compound & space group & system & method & result \\
\hline
barium arsenide & P$\bar{3}$m1 & - & DFT (r2SCAN) & volume per atom 38.2 Å^3/atom \\
Sc$_2$GaP & Cmcm & - & DFT-PBEsol & volume per atom 18.8 Å^3/atom \\
SrScPt2Ga4 & Amm2 & - & hybrid DFT (HSE06) & theoretical E$_{gap}$ 0.00 eV \\
Mg2LaTaO6 & C2/m & - & r²SCAN+D3(BJ) & m$_e$* 0.62 m0 \\
CSi5 & P3m1 & - & PET-MAD-S 1.6 (machine-learned potential) & volume per atom 16.7 Å^3/atom \\
ordered TaGe$_{0.25}$Si$_{1.75}$ & P4mm & - & rev-vdW-DF2 & near-Fermi-level density of states (DOS, window half-width ≈ 0.4 eV) 0.288 states/eV per atom \\
BaSr$_3$In$_4$N$_4$ & I4mm & - & hybrid DFT (HSE06) & formation energy from the elements -0.38 eV/atom \\
In$_3$Al$_2$P$_3$As$_2$ & Imm2 & under biaxial strain of -1% in the (001) plane & DFT (r2SCAN) & volume per atom 24.3 Å^3/atom \\
Na$_6$OSI$_2$ & Fm$\bar{3}$m & - & MACE-MPA-0 (machine-learned potential) & modulus of rigidity (Hill average) 15.15 GPa; Hill-averaged Young's modulus 37.08 GPa; single-crystal elastic constant C11 45.87 GPa; single-crystal elastic constant C12 10.65 GPa; single-crystal elastic constant C44 13.70 GPa; isotropic Poisson ratio (VRH) 0.224 \\
Sc$_2$Ni$_5$RhB$_4$ & Cmmm & - & DFT-PBEsol & volume per atom 10.6 Å^3/atom \\
ordered SnSe$_{1.75}$S$_{0.25}$ & Cm & - & hybrid DFT (HSE06) & theoretical E$_{gap}$ 1.15 eV \\
B$_3$As$_2$Sb & I$\bar{4}$m2 & under biaxial strain of -1% in the (001) plane & OFR2 & strain-induced change in total energy 2.650 meV/atom; average in-plane normal stress (+ tensile, − compressive) -2.752 GPa \\
BaCuO$_4$ & P$\bar{1}$ & - & DFT-PBEsol & volume per atom 14.1 Å^3/atom \\
SrBiO$_3$ & R$\bar{3}$ & - & r²SCAN+rVV10 & theoretical E$_{gap}$ 1.01 eV \\
Ca$_4$ZnO$_5$ & I4 & - & hybrid DFT (HSE06) & formation energy from the elements -2.64 eV/atom \\
NbCu$_2$Ag & P4/mmm & - & DFT (LDA) & theoretical E$_{gap}$ 0.00 eV \\